Calculated properties

| compound | symmetry | method | result | experimental value |
|---|---|---|---|---|
| tetragonal BePt | P4/mmm, no. 123 | r2SCAN meta-GGA | crystallographic density Dx 14.91 g cm⁻³; cohesive energy 5.51 eV atom⁻¹; density of states at the Fermi level 0.199 per eV per atom | - |
| MoSbS4 | P-1 | r2SCAN+rVV10 | crystallographic density Dx 4.53 g cm⁻³; energy relative to competing phases 51 meV per atom; cohesive energy 4.09 eV atom⁻¹ | - |
| trigonal Sn2Cr2S5 | P-3m1, no. 164 | r2SCAN+rVV10 | crystallographic density Dx 4.70 g cm⁻³; energy relative to competing phases 193 meV per atom; cohesive energy 3.94 eV atom⁻¹; density of states at the Fermi level 0.34 per eV per atom | - |
| orthorhombic W4ScB | Pmmn, no. 59 | r2SCAN meta-GGA | crystallographic density Dx 14.23 g cm⁻³; energy relative to competing phases 64 meV per atom; cohesive energy 7.18 eV atom⁻¹; density of states at the Fermi level 0.43 per eV per atom | - |
| rhombohedral NbCrYO7 | R3m, no. 160 | r2SCAN+rVV10 | crystallographic density Dx 3.62 g cm⁻³; energy relative to competing phases 210 meV per atom; cohesive energy 6.08 eV atom⁻¹ | - |
| monoclinic InNiC | Pm, no. 6 | r2SCAN meta-GGA | crystallographic density Dx 6.77 g cm⁻³; energy relative to competing phases 68 meV per atom; cohesive energy 4.97 eV atom⁻¹; density of states at the Fermi level 0.34 per eV per atom | - |
| Ba2Sb2Te5 | P21 | r2SCAN meta-GGA | crystallographic density Dx 5.58 g cm⁻³; energy relative to competing phases 6 meV per atom; cohesive energy 3.29 eV atom⁻¹ | - |
| cubic tin | Im-3m, no. 229 | r2SCAN meta-GGA | crystallographic density Dx 4.44 g cm⁻³; energy relative to competing phases 183 meV per atom; cohesive energy 3.04 eV atom⁻¹; density of states at the Fermi level 0.00 per eV per atom | Sn (I41/amd): cohesive energy 293 kJ/mol, or 3.04 eV per atom (sublimation enthalpy); Sn (phase not stated): density 7.3 g/cm³ (293 K, higher of two allotrope values) |
| orthorhombic MgCaC | Pnma, no. 62 | r2SCAN+rVV10 | crystallographic density Dx 2.77 g cm⁻³; cohesive energy 3.73 eV atom⁻¹ | - |
| Ca2Au2O3 | P4/mmm | r2SCAN meta-GGA | crystallographic density Dx 8.07 g cm⁻³; energy relative to competing phases 253 meV per atom; cohesive energy 4.48 eV atom⁻¹; density of states at the Fermi level 0.08 per eV per atom | - |
| orthorhombic MnReGe2 | Pmc21, no. 26 | r2SCAN meta-GGA | crystallographic density Dx 10.50 g cm⁻³; energy relative to competing phases 86 meV per atom; cohesive energy 4.62 eV atom⁻¹; density of states at the Fermi level 0.55 per eV per atom | - |
| orthorhombic AuAgSrGe | Amm2, no. 38 | r2SCAN meta-GGA | crystallographic density Dx 8.22 g cm⁻³; energy relative to competing phases 52 meV per atom; cohesive energy 3.50 eV atom⁻¹; density of states at the Fermi level 0.42 per eV per atom | - |
| orthorhombic Ge2Si3Se5 | Immm, no. 71 | r2SCAN+rVV10 | crystallographic density Dx 4.30 g cm⁻³; energy relative to competing phases 278 meV per atom; cohesive energy 3.71 eV atom⁻¹; density of states at the Fermi level 0.12 per eV per atom | - |
| monoclinic Mn3BaSe4 | Cm, no. 8 | r2SCAN meta-GGA | crystallographic density Dx 4.73 g cm⁻³; energy relative to competing phases 18 meV per atom; cohesive energy 4.03 eV atom⁻¹ | - |
| orthorhombic IrYS3 | Pnma, no. 62 | r2SCAN meta-GGA | crystallographic density Dx 6.84 g cm⁻³; energy relative to competing phases 48 meV per atom; cohesive energy 5.43 eV atom⁻¹ | - |
| Bi2CoMnO6 | R3 | r2SCAN+U | crystallographic density Dx 8.65 g cm⁻³; energy relative to competing phases 28 meV per atom | - |
| tetragonal RhSr3O5 | P4/mbm, no. 127 | r2SCAN meta-GGA | crystallographic density Dx 5.64 g cm⁻³; energy relative to competing phases 22 meV per atom; cohesive energy 5.16 eV atom⁻¹; density of states at the Fermi level 0.31 per eV per atom | - |
| monoclinic Fe2Zn3Ba4Si3O16 | P21, no. 4 | r2SCAN meta-GGA | crystallographic density Dx 4.76 g cm⁻³; energy relative to competing phases 58 meV per atom; cohesive energy 5.50 eV atom⁻¹ | - |
| tetragonal ZnRhTa2 | P4/mmm, no. 123 | r2SCAN meta-GGA | crystallographic density Dx 13.91 g cm⁻³; energy relative to competing phases 35 meV per atom; cohesive energy 6.06 eV atom⁻¹; density of states at the Fermi level 0.50 per eV per atom | - |
| tetragonal Al4Pt3Mn4 | P4/mmm, no. 123 | r2SCAN meta-GGA | crystallographic density Dx 9.11 g cm⁻³; cohesive energy 4.76 eV atom⁻¹; density of states at the Fermi level 0.38 per eV per atom | - |
| ε-cobalt monosilicide | - | r2SCAN meta-GGA | crystallographic density Dx 6.88 g cm⁻³; energy relative to competing phases -104 meV per atom; cohesive energy 5.16 eV atom⁻¹; density of states at the Fermi level 0.14 per eV per atom | density 6.6 g/cm³ (cubic) |
| hexagonal BeMn6Nb6Si5 | P-62m, no. 189 | r2SCAN meta-GGA | crystallographic density Dx 6.67 g cm⁻³; energy relative to competing phases 13 meV per atom; cohesive energy 5.27 eV atom⁻¹; density of states at the Fermi level 0.30 per eV per atom | - |
| tetragonal Pd14CoTi4Sc | P4/mmm, no. 123 | DFT (PBEsol) | crystallographic density Dx 10.27 g cm⁻³; energy relative to competing phases 45 meV per atom; density of states at the Fermi level 0.25 per eV per atom | - |
| orthorhombic NiLi2N | Cmcm, no. 63 | DFT (PBEsol) | crystallographic density Dx 3.53 g cm⁻³; energy relative to competing phases 102 meV per atom; density of states at the Fermi level 0.57 per eV per atom | - |
| Sc2SbAs | P63/mmc | r2SCAN meta-GGA | crystallographic density Dx 5.17 g cm⁻³; energy relative to competing phases 9 meV per atom; cohesive energy 4.72 eV atom⁻¹; density of states at the Fermi level 0.18 per eV per atom | - |
| monoclinic PtSi2P4 | P2/m, no. 10 | r2SCAN+rVV10 | crystallographic density Dx 4.69 g cm⁻³; energy relative to competing phases 45 meV per atom; cohesive energy 4.67 eV atom⁻¹ | - |
| triclinic Nb2TiO4 | P-1, no. 2 | r2SCAN+U | crystallographic density Dx 5.89 g cm⁻³; energy relative to competing phases 51 meV per atom; density of states at the Fermi level 0.12 per eV per atom | - |
| trigonal Au2ZrAsP | P3m1, no. 156 | r2SCAN+rVV10 | crystallographic density Dx 10.29 g cm⁻³; energy relative to competing phases 250 meV per atom; cohesive energy 4.43 eV atom⁻¹; density of states at the Fermi level 0.08 per eV per atom | - |
| orthorhombic CuRh5Y6 | Cmmm, no. 65 | r2SCAN meta-GGA | crystallographic density Dx 7.66 g cm⁻³; energy relative to competing phases 13 meV per atom; cohesive energy 5.41 eV atom⁻¹; density of states at the Fermi level 0.59 per eV per atom | - |
| tetragonal AgBI4 | I-4, no. 82 | r2SCAN meta-GGA | crystallographic density Dx 4.68 g cm⁻³; cohesive energy 2.51 eV atom⁻¹ | - |
| trigonal ReSc2 | P-3, no. 147 | r2SCAN meta-GGA | crystallographic density Dx 7.49 g cm⁻³; energy relative to competing phases 58 meV per atom; cohesive energy 5.33 eV atom⁻¹; density of states at the Fermi level 0.77 per eV per atom | - |
| tetragonal Pt2TiSc | P4/mmm, no. 123 | r2SCAN meta-GGA | crystallographic density Dx 11.91 g cm⁻³; energy relative to competing phases 90 meV per atom; cohesive energy 6.10 eV atom⁻¹; density of states at the Fermi level 0.71 per eV per atom | - |